amorphous InZnO_x (In/Zn = 1/5), Zn atom (bonded to 4 O; 3.01 Å from the defect) at interstitial H (charge -1; as a hydroxyl; nearest metals Zn at 2.4 Å, Zn at 2.4 Å, Zn at 2.6 Å, Zn at 2.8 Å and In at 2.9 Å) by r²SCAN (remark: such values missed their lab check; a learned potential made the glass; it may ionize in a larger cell; metals trap two of the electrons, and in HSE06 such forms are almost never as stable as charge +1) → ⁶⁷Zn C_Q -22.1 MHz, quadrupolar asymmetry parameter η_Q 0.88
AlH2(N(CH3)2) adsorbed on Al-terminated NiAl(100) by detailed balance with unit sticking on RPBE//rev-vdW-DF2 (remark: the same calculation in rev-vdW-DF2 missed its lab check on binding energies) → lg(k_des/s⁻¹) at T = 200 °C -2.1, lg(k_des/s⁻¹) at T = 300 °C 1.5, lg(k_des/s⁻¹) at T = 400 °C 4.0
amorphous InZnO_x (In/Zn = 2/1), O atom (bonded to 3 In and 2 Zn at 2.18 to 2.35 Å), defect-free, quenched sample 5 by r²SCAN (remark: such values missed their lab check; a learned potential made the glass) → ¹⁷O C_Q 2.24 MHz, quadrupolar asymmetry parameter η_Q 0.38
intermediate of the gas-phase ligand exchange VOCl3 + Al(N(CH3)2)3 → VO(N(CH3)2)Cl2 + Al(N(CH3)2)2Cl, singlet, with both the old and the new bonds by ωB97X-D3(BJ) → r_Al–Cl (bond formed during the reaction) 2.23 angstrom, Mayer bond order of the Al–Cl bond formed in the reaction 0.70
amorphous oxide with a metal composition of In:Ga:Zn = 1:4:1, O atom (bonded to 3 Ga; 3.66 Å from the defect) at interstitial H (charge -1; as a hydroxyl; nearest metals Ga at 2.4 Å, Ga at 2.7 Å, In at 2.8 Å, In at 3.0 Å and Ga at 3.1 Å) by HSE06 on r²SCAN geometries (remark: such values missed their lab check; a learned potential made the glass; metals trap two of the electrons, and in HSE06 such forms are almost never as stable as charge +1) → ¹⁷O C_Q 4.44 MHz
Ru substituted for Si at the coincidence interface of tetragonal MoSi2(110) and the Si-terminated 3C-SiC(111) surface, one solute atom per 0.71 nm², matched at 4:9 surface cells, rotated by 0.1°, SiC strained by -2% and -2.3% by r²SCAN (remark: not checked against measurements; an idealized interface, with no sites tried inside the SiC; may not be fully relaxed) → min E_seg vs. substitutional solute in bulk MoSi2 (E_seg < 0: segregation favored) -3.22 eV
the aqueous oxidation of the Ge-S bond of GeH2(OH)-SGeH3 (a cluster model of GeS2) by H2O2, 3 further explicit waters, etchant at 1 mol/L, multistep oxidation by ωB97M-V/SMD//B3LYP-D4 (remark: this method missed its lab check) → electronic energy of the first intermediate relative to the separated reactants (with the bond whole after the oxidant has split) -87.2 kJ/mol, ΔE(TS2, 2 H transfers) relative to separated reactants -85.1 kJ mol⁻¹
amorphous GaZnO_x (Ga/Zn = 5/1), O atom (bonded to 3 Ga; 3.36 Å from the defect) at an O vacancy holding two H (charge 0; as two H on metals; the missing O was bonded to 3 Ga; nearest metals Ga at 1.7 Å, Ga at 1.9 Å, Ga at 2.3 Å, Ga at 3.3 Å and Ga at 3.4 Å) by HSE06 on r²SCAN geometries (remark: such values missed their lab check; a learned potential made the glass) → ¹⁷O C_Q 5.77 MHz